DFT results

PBEsol gives cubic GeLa3 (Pm-3m) a volume of 27.6 Å³ per atom.
PET-MAD-S 1.6 (machine-learned potential) predicts that cubic Ir4SrY (F-43m) has a volume of 18.4 Å³ per atom.
rSCAN predicts that SrCa5Sb3At3 (Cm) (at 6 GPa) has a volume of 31.6 Å³ per atom.
SevenNet-l3i5 (machine-learned potential) gives rhombohedral ordered Mg0.8Zn0.2Se (R3m) a volume of 26.4 Å³ per atom.
r2SCAN+rVV10 gives trigonal BaBiO6Pt (P312) a volume of 16.2 Å³ per atom.
PBEsol gives tetragonal AgBr4Cu2 (I-4) a volume of 25.7 Å³ per atom.
HSE06 predicts that tetragonal Li2PtSc (P4/mmm) (at 10 GPa) has a volume of 15.0 Å³ per atom.
TPSS gives trigonal Ag2FrRbTe2 (P-3m1) (at 4.5 GPa) a volume of 31.8 Å³ per atom.